Computed values

compound  system  method  remark  result
the gas-phase reaction SnMe(OH)3 → SnMe(OH)2 + OH  -  CCSD(T)//PBE0-D3(BJ)  not checked against measurements  bond dissociation enthalpy at 298 K 390.9 kJ/mol
gas-phase reaction PCl3 → PCl2 + Cl  -  r2SCAN-D4//PBE0-D3(BJ)  -  bond dissociation enthalpy at 298 K 315.9 kJ/mol
gas-phase reaction SiH2(NHMe2) → SiH2 + HNMe2  -  ωB97M-V//PBE0-D3(BJ)  not checked against measurements  bond dissociation enthalpy at 298 K 140.5 kJ/mol; Gibbs energy of reaction at 298 K and 1 bar 94 kJ/mol; Gibbs energy of reaction at 500 K and 1 bar 62 kJ/mol; Gibbs energy of reaction at 700 K and 1 bar 31 kJ/mol
the gas-phase reaction PtF2 → PtF + F  -  r2SCAN-D4//PBE0-D3(BJ)  not checked against measurements; spin-orbit coupling is treated only roughly; the program warned about an electronic state  bond dissociation enthalpy at 298 K 481.7 kJ/mol
the gas-phase reaction Cu(hfac)2(OMe2) → Cu(hfac)2 + Me2O  hfac: hexafluoroacetylacetonato  r2SCAN-D4//PBE0-D3(BJ)  this method missed its lab check  bond dissociation enthalpy at 298 K 51.2 kJ/mol
gas-phase reaction Si(NMe2)3 → Si(NMe2)2 + NMe2  -  ωB97M(2)//PBE0-D3(BJ)  not checked against measurements  bond dissociation enthalpy at 298 K 189.7 kJ/mol
the gas-phase reaction AlMe2(CF3) → AlMe2 + CF3  -  ωB97M-V//PBE0-D3(BJ)  not checked against measurements  bond dissociation enthalpy at 298 K 358.9 kJ/mol; Gibbs energy of reaction at 298 K and 1 bar 313 kJ/mol; Gibbs energy of reaction at 500 K and 1 bar 280 kJ/mol; Gibbs energy of reaction at 700 K and 1 bar 248 kJ/mol
gas-phase reaction Ru(dmbd)(CO)3 → Ru(dmbd)(CO)2 + CO  dmbd: 2,3-dimethylbutadiene  r2SCAN-D4//PBE0-D3(BJ)  this method missed its lab check  bond dissociation enthalpy at 298 K 186.3 kJ/mol
gas-phase reaction PMe2(SiMe3) → PMe2 + SiMe3  -  CCSD(T)//PBE0-D3(BJ)  -  bond dissociation enthalpy at 298 K 298.6 kJ/mol
gas-phase reaction Te(SiMe3)Cl → TeCl + SiMe3  -  PBE0-D3(BJ)  spin-orbit coupling is treated only roughly  bond dissociation enthalpy at 298 K 271.6 kJ/mol; reaction entropy at 298 K and 1 bar 156 J/(mol K)
gas-phase reaction SiH2Cl2 → SiH2Cl + Cl  -  PBE0-D3(BJ)  -  bond dissociation enthalpy at 298 K 451.0 kJ/mol; reaction entropy at 298 K and 1 bar 140 J/(mol K)
gas-phase reaction Ir(CO)3 → Ir(CO)2 + CO  -  ωB97M-V//PBE0-D3(BJ)  not checked against measurements; spin-orbit coupling is treated only roughly  bond dissociation enthalpy at 298 K 114.8 kJ/mol; Gibbs energy of reaction at 298 K and 1 bar 76 kJ/mol; Gibbs energy of reaction at 500 K and 1 bar 49 kJ/mol; Gibbs energy of reaction at 700 K and 1 bar 23 kJ/mol